Simulation summary

[r2SCAN] amorphous gallium-zinc oxide (5:1 Ga:Zn), Ga atom (bonded to 4 O; 3.71 Å from the defect) at interstitial H (charge +1; as a hydroxyl; nearest metals Ga at 2.4 Å, Ga at 2.4 Å, Ga at 2.8 Å, Zn at 2.9 Å and Ga at 3.0 Å) (remark: not checked against measurements; a learned potential made the glass; without the cell's charged background, about 0.2 eV higher per unit of positive charge; with the core hole its sign may differ): initial-state Ga 1s binding-energy shift (relative to its element's mean in the defect-free film) = -0.27 eV, initial-state Ga 1s binding-energy shift (relative to the same atom without the defect) = 0.01 eV
[r2SCAN] non-crystalline Ga2O3, Ga atom (bonded to 5 O; to 4 O without the defect; 2.49 Å from the defect) at interstitial H (charge +1; as a hydroxyl; nearest metals Ga at 2.3 Å, Ga at 2.3 Å, Ga at 2.5 Å, Ga at 2.5 Å and Ga at 3.1 Å) (remark: not checked against measurements; a learned potential made the glass; without the cell's charged background, about 0.2 eV higher per unit of positive charge; with the core hole its sign may differ): initial-state Ga 1s binding-energy shift (relative to its element's mean in the defect-free film) = 0.19 eV, initial-state Ga 1s binding-energy shift (relative to the same atom without the defect) = 0.04 eV
[r2SCAN] amorphous indium-gallium oxide (2:1 In:Ga), Ga atom (bonded to 5 O; 3.96 Å from the defect) (the lower in shift of 2 such) at an O vacancy (charge +2; the missing O was bonded to 4 In; nearest metals In at 2.2 Å, In at 2.4 Å, In at 2.6 Å, In at 2.7 Å and In at 3.5 Å) (remark: not checked against measurements; a learned potential made the glass; without the cell's charged background, about 0.2 eV higher per unit of positive charge; with the core hole its sign may differ): initial-state Ga 1s binding-energy shift (relative to its element's mean in the defect-free film) = -0.29 eV, initial-state Ga 1s binding-energy shift (relative to the same atom without the defect) = -0.01 eV
[r2SCAN] amorphous In-Ga oxide (In:Ga = 1:2), Ga atom (bonded to 4 O; 2.94 Å from the defect) at interstitial H (charge -1; as H on metal; nearest metals Ga at 1.7 Å, In at 1.9 Å, In at 2.4 Å, Ga at 2.9 Å and Ga at 3.4 Å) (remark: not checked against measurements; a learned potential made the glass; usually not the lowest form at this charge; without the cell's charged background, about 0.2 eV higher per unit of positive charge; with the core hole its sign may differ): initial-state Ga 1s binding-energy shift (relative to its element's mean in the defect-free film) = -0.14 eV, initial-state Ga 1s binding-energy shift (relative to the same atom without the defect) = -0.02 eV
[r2SCAN] amorphous gallium-zinc oxide (2:1 Ga:Zn), Ga atom (neighbours O at 1.87, 1.92, 1.93, 1.95 and 1.95 Å; nearest metal Ga at 2.89 Å), defect-free, melt-quenched sample 5 (remark: not checked against measurements; a learned potential made the glass): initial-state Ga 1s binding-energy shift (relative to its element's mean in the defect-free film) = -0.25 eV
[r2SCAN] In-Ga-Zn oxide (amorphous, 2:3:1 metal atomic ratio), Ga atom (bonded to 5 O; 2.76 Å from the defect) at an O vacancy (charge 0; the missing O was bonded to 2 In and 2 Ga; nearest metals Ga at 1.6 Å, In at 1.8 Å, In at 2.5 Å, Ga at 2.8 Å and Zn at 2.9 Å) (remark: not checked against measurements; a learned potential made the glass; with the core hole its sign may differ): initial-state Ga 1s binding-energy shift (relative to its element's mean in the defect-free film) = 0.56 eV, initial-state Ga 1s binding-energy shift (relative to the same atom without the defect) = 0.44 eV
[r2SCAN] amorphous In-Ga oxide (In:Ga = 1:5), Ga atom (bonded to 4 O; 3.41 Å from the defect) (the lower in shift of 2 such) at an O vacancy with two H 4.0 and 5.8 Å away (charge +2; as one H on metal and a hydroxyl; the missing O was bonded to 3 Ga; the metals nearest to the vacant site are Ga at 2.1 Å, Ga at 2.2 Å, Ga at 2.6 Å, Ga at 2.8 Å and Ga at 3.0 Å) (remark: not checked against measurements; a learned potential made the glass; includes a lasting rearrangement of the glass; without the cell's charged background, about 0.2 eV higher per unit of positive charge; with the core hole its sign may differ): initial-state Ga 1s binding-energy shift (relative to its element's mean in the defect-free film) = 0.19 eV, initial-state Ga 1s binding-energy shift (relative to the same atom without the defect) = 0.23 eV
[r2SCAN] amorphous gallium-zinc oxide (1:1 Ga:Zn), Ga atom (with a share of the trapped electrons; neighbours O at 1.84, 1.97 and 2.02 Å; nearest metal Zn at 2.33 Å; 2.67 Å from the defect) at interstitial H (charge -1; as a hydroxyl; nearest metals Zn at 2.4 Å, Zn at 2.4 Å, Zn at 2.5 Å, Zn at 2.6 Å and Ga at 2.7 Å) (remark: not checked against measurements; a learned potential made the glass; metals trap two of the electrons; includes a lasting rearrangement of the glass; without the cell's charged background, about 0.2 eV higher per unit of positive charge; with the core hole its sign may differ): initial-state Ga 1s binding-energy shift (relative to its element's mean in the defect-free film) = -0.32 eV, initial-state Ga 1s binding-energy shift (relative to the same atom without the defect) = -0.14 eV